First-principles data

| Compound | Symmetry | System | Theory | Formation energy E_f [eV] |
|---|---|---|---|---|
| Ag3O | P-31m, #162 | V(Ag)^0, 24-atom cell, O-rich | r2SCAN+D4 | 1.28 |